When Ba1 La1 Nb1 O5 (P4/nmm) is calculated with r2SCAN+rVV10, the mass density is 4.83 g cm⁻³, the formation energy with respect to competing phases is 44 meV/atom and the crystal binding energy relative to isolated atoms is 6.82 eV/atom. When Fe1 Mn1 O6 Sb1 (Pmn21) is calculated with r2SCAN+U, the mass density is 5.76 g cm⁻³ and the formation energy with respect to competing phases is 32 meV/atom. When Fe1 Pd1 Zr2 (Fm-3m) is calculated with r2SCAN, the mass density is 8.06 g cm⁻³, the formation energy with respect to competing phases is 143 meV/atom, the crystal binding energy relative to isolated atoms is 5.32 eV/atom and the density of states at the Fermi level is 1.04 per eV per atom. We ran r2SCAN+rVV10 on CuAu-ordered InGaSb2 and found that its mass density is 5.63 g cm⁻³, its formation energy with respect to competing phases is 18 meV/atom and its crystal binding energy relative to isolated atoms is 2.99 eV/atom. When Cu3Si (Pm-3m) (no spin) is calculated with r2SCAN, the mass density is 7.81 g cm⁻³, the crystal binding energy relative to isolated atoms is 4.13 eV/atom and the density of states at the Fermi level is 0.269 per eV per atom. We ran r2SCAN on B6 Li1 Na5 O12 (C2) and found that its mass density is 3.18 g cm⁻³, its formation energy with respect to competing phases is 76 meV/atom and its crystal binding energy relative to isolated atoms is 5.64 eV/atom. When B1 Cr5 (P-3m1) is calculated with r2SCAN, the mass density is 6.69 g cm⁻³, the formation energy with respect to competing phases is 305 meV/atom, the crystal binding energy relative to isolated atoms is 3.77 eV/atom and the density of states at the Fermi level is 0.12 per eV per atom. When Ca3Sc (Pbcm) is calculated with r2SCAN, the mass density is 1.78 g cm⁻³, the formation energy with respect to competing phases is 28 meV/atom, the crystal binding energy relative to isolated atoms is 2.54 eV/atom and the density of states at the Fermi level is 1.07 per eV per atom. We ran r2SCAN on Al4 Fe4 Si1 (P4/m) and found that its mass density is 5.17 g cm⁻³, its crystal binding energy relative to isolated atoms is 4.39 eV/atom and its density of states at the Fermi level is 0.524 per eV per atom. When CoPtGa2Te6 (R3) is calculated with r2SCAN+rVV10, the mass density is 7.46 g cm⁻³, the formation energy with respect to competing phases is 128 meV/atom, the crystal binding energy relative to isolated atoms is 3.45 eV/atom and the density of states at the Fermi level is 0.36 per eV per atom. We ran r2SCAN on B1 Sr2 (I4/mmm) and found that its mass density is 2.65 g cm⁻³ and its crystal binding energy relative to isolated atoms is 3.24 eV/atom. When Cu4 Se5 W1 (P-1) is calculated with r2SCAN+rVV10, the mass density is 6.61 g cm⁻³, the formation energy with respect to competing phases is 36 meV/atom, the crystal binding energy relative to isolated atoms is 4.12 eV/atom and the density of states at the Fermi level is 0.05 per eV per atom. We ran r2SCAN+rVV10 on Ag1 In1 Se4 Zn2 (P-3m1) and found that its mass density is 6.13 g cm⁻³, its formation energy with respect to competing phases is 64 meV/atom and its crystal binding energy relative to isolated atoms is 3.10 eV/atom. We ran r2SCAN on Ba3CrS5 (P63/mcm) and found that its mass density is 4.61 g cm⁻³, its formation energy with respect to competing phases is 74 meV/atom, its crystal binding energy relative to isolated atoms is 4.55 eV/atom and its density of states at the Fermi level is 0.07 per eV per atom. We ran r2SCAN+rVV10 on Bi11 Cs1 Fe12 Mo1 O38 (Imm2) and found that its mass density is 6.56 g cm⁻³, its formation energy with respect to competing phases is 136 meV/atom and its crystal binding energy relative to isolated atoms is 4.69 eV/atom. Experiment gives Cr1 S1 (phase not stated) a density of 4.091 g/cm³ (x-ray) and a cohesive energy of 824 kJ/mol (heats of formation). When Cr1 S1 (F-43m) is calculated with r2SCAN, the mass density is 3.34 g cm⁻³, the formation energy with respect to competing phases is 197 meV/atom, the crystal binding energy relative to isolated atoms is 3.92 eV/atom and the density of states at the Fermi level is 0.65 per eV per atom. We ran r2SCAN on Ni2 Si2 Y1 Zr1 (P-6m2) and found that its mass density is 5.93 g cm⁻³, its formation energy with respect to competing phases is 16 meV/atom, its crystal binding energy relative to isolated atoms is 5.61 eV/atom and its density of states at the Fermi level is 0.45 per eV per atom. We ran r2SCAN on Ag3 Bi2 Cs3 (R-3m) and found that its mass density is 6.07 g cm⁻³, its formation energy with respect to competing phases is 2 meV/atom and its crystal binding energy relative to isolated atoms is 2.25 eV/atom. When Cr1 H7 K3 (Fmm2) is calculated with r2SCAN, the mass density is 1.94 g cm⁻³, the formation energy with respect to competing phases is 29 meV/atom and the crystal binding energy relative to isolated atoms is 2.28 eV/atom. When Ba1 Si2 Y3 (P21/m) is calculated with r2SCAN, the mass density is 4.50 g cm⁻³, the formation energy with respect to competing phases is 126 meV/atom, the crystal binding energy relative to isolated atoms is 4.50 eV/atom and the density of states at the Fermi level is 0.45 per eV per atom. When Al2 S3 Se1 (P-1) (non-spin-polarized) is calculated with r2SCAN+rVV10, the mass density is 2.91 g cm⁻³, the crystal binding energy relative to isolated atoms is 4.10 eV/atom and the density of states at the Fermi level is 0.453 per eV per atom. We ran r2SCAN on Nb1 O4 Zr1 (P-421m) and found that its mass density is 5.58 g cm⁻³, its formation energy with respect to competing phases is 48 meV/atom and its crystal binding energy relative to isolated atoms is 7.13 eV/atom. When F6 Sr1 Te1 (Pna21) is calculated with r2SCAN, the mass density is 4.35 g cm⁻³, the formation energy with respect to competing phases is 18 meV/atom and the crystal binding energy relative to isolated atoms is 4.16 eV/atom. When Bi2 Se5 Si1 (P21/c) is calculated with r2SCAN+rVV10, the mass density is 5.94 g cm⁻³, the formation energy with respect to competing phases is 9 meV/atom and the crystal binding energy relative to isolated atoms is 3.38 eV/atom.